Computed values

We ran G₀W₀@r2SCAN (with r2SCAN's spin-orbit coupling added) on tetragonal BaSrHf2O6 (No. 121) and found that its theoretical G0W0+SOC direct band gap is 6.01 eV and its theoretical offset of the smallest direct gap above the band gap in G0W0 with SOC is 0.02 eV.
When TlPbBiF6 (P-3) is calculated with G₀W₀@r2SCAN (with r2SCAN's spin-orbit coupling added), the theoretical G0W0+SOC direct band gap is 5.38 eV and the theoretical offset of the smallest direct gap above the band gap in G0W0 with SOC is 0.00 eV.
When tetragonal lutetium oxyiodide (No. 129) is calculated with G₀W₀@r2SCAN (with r2SCAN's spin-orbit coupling added), the theoretical G0W0+SOC direct band gap is 5.20 eV and the theoretical offset of the smallest direct gap above the band gap in G0W0 with SOC is 0.17 eV.
When orthorhombic Cs2Pt3S4 (No. 69) is calculated with G₀W₀@r2SCAN (with r2SCAN's spin-orbit coupling added), the theoretical G0W0+SOC direct band gap is 2.86 eV and the theoretical offset of the smallest direct gap above the band gap in G0W0 with SOC is 0.14 eV.
When orthorhombic BaHAt (No. 62) is calculated with G₀W₀@r2SCAN (with r2SCAN's spin-orbit coupling added), the theoretical G0W0+SOC direct band gap is 4.74 eV and the theoretical offset of the smallest direct gap above the band gap in G0W0 with SOC is 0.38 eV.
When orthorhombic Ba2BiInSe5 (No. 36) is calculated with G₀W₀@r2SCAN (with r2SCAN's spin-orbit coupling added), the theoretical G0W0+SOC direct band gap is 2.23 eV and the theoretical offset of the smallest direct gap above the band gap in G0W0 with SOC is 0.26 eV.
When tetragonal CsLiTe (No. 129) is calculated with G₀W₀@r2SCAN (with r2SCAN's spin-orbit coupling added), the theoretical G0W0+SOC direct band gap is 3.73 eV and the theoretical offset of the smallest direct gap above the band gap in G0W0 with SOC is 0.08 eV.
We ran G₀W₀@r2SCAN (with r2SCAN's spin-orbit coupling added) on KIrS2 (R-3m) and found that its theoretical G0W0+SOC direct band gap is 2.36 eV and its theoretical offset of the smallest direct gap above the band gap in G0W0 with SOC is 0.13 eV.
When orthorhombic BiInSe3 (No. 36) is calculated with G₀W₀@r2SCAN (with r2SCAN's spin-orbit coupling added), the theoretical G0W0+SOC direct band gap is 1.56 eV and the theoretical offset of the smallest direct gap above the band gap in G0W0 with SOC is 0.13 eV.
When rhombohedral NaLu2TaO6 (No. 146) is calculated with G₀W₀@r2SCAN (with r2SCAN's spin-orbit coupling added), the theoretical G0W0+SOC direct band gap is 6.11 eV and the theoretical offset of the smallest direct gap above the band gap in G0W0 with SOC is 0.06 eV.
When tetragonal rubidium periodate (No. 141) is calculated with G₀W₀@r2SCAN (with r2SCAN's spin-orbit coupling added), the theoretical G0W0+SOC direct band gap is 6.62 eV and the theoretical offset of the smallest direct gap above the band gap in G0W0 with SOC is 0.01 eV.
When trigonal barium metatantalate (No. 162) is calculated with G₀W₀@r2SCAN (with r2SCAN's spin-orbit coupling added), the theoretical G0W0+SOC direct band gap is 6.73 eV and the theoretical offset of the smallest direct gap above the band gap in G0W0 with SOC is 0.17 eV.
We ran G₀W₀@r2SCAN (with r2SCAN's spin-orbit coupling added) on monoclinic RbLu2ScO5 (No. 12) and found that its theoretical G0W0+SOC direct band gap is 5.42 eV and its theoretical offset of the smallest direct gap above the band gap in G0W0 with SOC is 0.02 eV.
When monoclinic TlBiF4 (No. 11) is calculated with G₀W₀@r2SCAN (with r2SCAN's spin-orbit coupling added), the theoretical G0W0+SOC direct band gap is 5.81 eV and the theoretical offset of the smallest direct gap above the band gap in G0W0 with SOC is 0.11 eV.
We ran G₀W₀@r2SCAN (with r2SCAN's spin-orbit coupling added) on cubic RhAsS (No. 198) and found that its theoretical G0W0+SOC direct band gap is 2.14 eV and its theoretical offset of the smallest direct gap above the band gap in G0W0 with SOC is 0.29 eV.
When monoclinic KBiP2S6 (No. 4) is calculated with G₀W₀@r2SCAN (with r2SCAN's spin-orbit coupling added), the theoretical G0W0+SOC direct band gap is 2.96 eV and the theoretical offset of the smallest direct gap above the band gap in G0W0 with SOC is 0.18 eV.
When orthorhombic KIBr2 (No. 62) is calculated with G₀W₀@r2SCAN (with r2SCAN's spin-orbit coupling added), the theoretical G0W0+SOC direct band gap is 3.80 eV and the theoretical offset of the smallest direct gap above the band gap in G0W0 with SOC is 0.00 eV.
When cubic potassium thioantimonate (No. 217) is calculated with G₀W₀@r2SCAN (with r2SCAN's spin-orbit coupling added), the theoretical G0W0+SOC direct band gap is 4.48 eV and the theoretical offset of the smallest direct gap above the band gap in G0W0 with SOC is 0.21 eV.
When monoclinic Tl2BaF8 (No. 12) is calculated with G₀W₀@r2SCAN (with r2SCAN's spin-orbit coupling added), the theoretical G0W0+SOC direct band gap is 5.02 eV and the theoretical offset of the smallest direct gap above the band gap in G0W0 with SOC is 0.06 eV.
We ran G₀W₀@r2SCAN (with r2SCAN's spin-orbit coupling added) on hexagonal Ba2SrI6 (No. 189) and found that its theoretical G0W0+SOC direct band gap is 4.44 eV and its theoretical offset of the smallest direct gap above the band gap in G0W0 with SOC is 0.00 eV.
When cubic Cs2AuBr (No. 225) is calculated with G₀W₀@r2SCAN (with r2SCAN's spin-orbit coupling added), the theoretical G0W0+SOC direct band gap is 5.15 eV and the theoretical offset of the smallest direct gap above the band gap in G0W0 with SOC is 0.07 eV.
When BiHg3I3 (P31m) is calculated with G₀W₀@r2SCAN (with r2SCAN's spin-orbit coupling added), the theoretical G0W0+SOC direct band gap is 2.07 eV and the theoretical offset of the smallest direct gap above the band gap in G0W0 with SOC is 0.69 eV.
When Hg2Zn2OF6 (Fd-3m) is calculated with G₀W₀@r2SCAN (with r2SCAN's spin-orbit coupling added), the theoretical G0W0+SOC direct band gap is 3.13 eV and the theoretical offset of the smallest direct gap above the band gap in G0W0 with SOC is 0.00 eV.
When tetragonal PWO is calculated with G₀W₀@r2SCAN (with r2SCAN's spin-orbit coupling added), the theoretical G0W0+SOC direct band gap is 4.80 eV and the theoretical offset of the smallest direct gap above the band gap in G0W0 with SOC is 0.12 eV.
We ran G₀W₀@r2SCAN (with r2SCAN's spin-orbit coupling added) on defect chalcopyrite CdIn2Se4 (I-4) and found that its theoretical G0W0+SOC direct band gap is 2.00 eV and its theoretical offset of the smallest direct gap above the band gap in G0W0 with SOC is 0.00 eV.
We ran G₀W₀@r2SCAN (with r2SCAN's spin-orbit coupling added) on tetragonal double perovskite Sr2GaSbO6 and found that its theoretical G0W0+SOC direct band gap is 3.88 eV and its theoretical offset of the smallest direct gap above the band gap in G0W0 with SOC is 0.00 eV.
When Rb2TeSe4 (C2/m) is calculated with G₀W₀@r2SCAN (with r2SCAN's spin-orbit coupling added), the theoretical G0W0+SOC direct band gap is 2.08 eV and the theoretical offset of the smallest direct gap above the band gap in G0W0 with SOC is 0.13 eV.
We ran G₀W₀@r2SCAN (with r2SCAN's spin-orbit coupling added) on monoclinic NaSbSe2 (No. 15) and found that its theoretical G0W0+SOC direct band gap is 1.43 eV and its theoretical offset of the smallest direct gap above the band gap in G0W0 with SOC is 0.00 eV.
When cubic perovskite RbHgF3 (No. 221) is calculated with G₀W₀@r2SCAN (with r2SCAN's spin-orbit coupling added), the theoretical G0W0+SOC direct band gap is 6.09 eV and the theoretical offset of the smallest direct gap above the band gap in G0W0 with SOC is 2.76 eV.
We ran G₀W₀@r2SCAN (with r2SCAN's spin-orbit coupling added) on rhombohedral (H3O)2Sr(SO4)2 (No. 148) and found that its theoretical G0W0+SOC direct band gap is 9.81 eV and its theoretical offset of the smallest direct gap above the band gap in G0W0 with SOC is 0.10 eV.
When BaI2 (P4/nmm) is calculated with G₀W₀@r2SCAN (with r2SCAN's spin-orbit coupling added), the theoretical G0W0+SOC direct band gap is 4.59 eV and the theoretical offset of the smallest direct gap above the band gap in G0W0 with SOC is 0.01 eV.
We ran G₀W₀@r2SCAN (with r2SCAN's spin-orbit coupling added) on cubic Ra2MgTeO6 (No. 225) and found that its theoretical G0W0+SOC direct band gap is 4.30 eV and its theoretical offset of the smallest direct gap above the band gap in G0W0 with SOC is 0.00 eV.